{"formula": "rhombohedral U7N12", "sg": "R-3, No. 148", "xc": "r2SCAN", "cell volume per atom [Å3/atom]": 14}
{"formula": "CuMnSc2O5", "sg": "P-6m2", "xc": "r2SCAN+U", "net magnetization per magnetic atom after relaxation of the spin directions [μB]": 0.00}
{"formula": "monoclinic Hf7S9", "sg": "Cm, No. 8", "xc": "r2SCAN+rVV10", "crystallographic density Dx [g/cc]": 8.60, "E_coh per atom [eV per atom]": 6.42, "density of states at the Fermi level [per eV per atom]": 0.349}
{"formula": "tetragonal MnGaAs2", "sg": "I-42d, No. 122", "xc": "r2SCAN", "modulus of rigidity (G) [GPa]": 11, "E [GPa]": 32}
{"formula": "marcasite-type ruthenium dinitride", "xc": "r2SCAN", "cell volume per atom [Å3/atom]": 9}
{"formula": "orthorhombic MgAuAs (010) surface", "sg": "Pnma, No. 62", "xc": "r2SCAN+rVV10", "ionisation energy [eV]": 4.7}
{"formula": "La2Co3Ru", "sg": "C2/m", "case": "double counting: fixed, bands: r2scan, kelvin: 600", "xc": "r2SCAN+DMFT at 600 K with a fixed double counting, paramagnetic", "DMFT spectral gap in the paramagnetic state [eV]": 0.0, "largest long-lived local moment along one axis in paramagnetic DMFT [μB]": 0.56, "largest equal-time local moment ⟨m_z²⟩^(1/2) from dynamical mean-field theory (DMFT) [μB]": 1.53}
{"formula": "monoclinic In2Ta2O5", "sg": "Pm, No. 6", "xc": "r2SCAN", "total magnetic moment per atom [Bohr magnetons per atom]": 0.0}
{"formula": "orthorhombic BaHfAl", "sg": "Pmmn, No. 59", "xc": "PBEsol", "formation energy [eV per atom]": -0.2}
{"formula": "monoclinic BiNbSbSe6", "sg": "C2, No. 5", "xc": "r2SCAN+rVV10", "total magnetic moment per atom [Bohr magnetons per atom]": 0.0}
{"formula": "Ca2OSe", "sg": "Cmcm", "xc": "r2SCAN", "formation energy [eV per atom]": -2.7}
{"formula": "MnIr3", "sg": "P63/mmc", "case": "(10-12) surface", "xc": "r2SCAN", "work function Φ [eV]": 4.9}
{"formula": "rhombohedral LaTiAs2", "sg": "R-3m, No. 166", "xc": "r2SCAN+rVV10", "formation energy [eV per atom]": -1.3}
{"formula": "monoclinic Mn2Al9", "sg": "P2_1/c, No. 14", "xc": "r2SCAN", "bulk modulus B [GPa]": 92}
{"formula": "trigonal CoHfS3", "sg": "P-3m1, No. 164", "xc": "HSE06+D3", "cell volume per atom [Å3/atom]": 20}
{"formula": "rhombohedral ScNi4P2 (01-15) surface", "sg": "R-3m, No. 166", "case": "nonmagnetic calculation", "xc": "r2SCAN", "surface energy γ [J/m²]": 1.6}
{"formula": "orthorhombic Ni2TaSi", "sg": "Pmc2_1, No. 26", "xc": "r2SCAN", "total magnetic moment per atom [Bohr magnetons per atom]": 0.0}
{"formula": "orthorhombic Fe2CoIr3 (511) surface", "sg": "Cmmm, No. 65", "xc": "r2SCAN", "work function Φ [eV]": 4.8}
{"formula": "NiGa3O3", "sg": "Cm", "xc": "r2SCAN", "total magnetic moment per atom [Bohr magnetons per atom]": 0.0}
{"formula": "InGeSb", "sg": "P3", "xc": "r2SCAN+rVV10", "formation energy [eV per atom]": -0.1}
{"formula": "fcc magnesium metal", "case": "nonmagnetic calculation", "xc": "r2SCAN", "crystallographic density Dx [g/cc]": 1.78, "E_coh per atom [eV per atom]": 1.69, "density of states at the Fermi level [per eV per atom]": 0.431, "measured": "Mg (HCP, P63/mmc): density 1.74 g/cm³ (298 K); Mg (P63/mmc): cohesive energy 1.53 eV per atom (sublimation energy)"}
{"formula": "trigonal Sc2Ti3IrO12", "sg": "P321, No. 150", "xc": "r2SCAN+U", "remark": "the magnetic order is undecided", "total magnetic moment per atom [Bohr magnetons per atom]": 0.1}
{"formula": "NbMn2 Laves phase", "xc": "r2SCAN+rVV10", "bulk modulus B [GPa]": 116}
{"formula": "AgGeSiTe4", "sg": "P2/c", "xc": "r2SCAN+rVV10", "cell volume per atom [Å3/atom]": 32}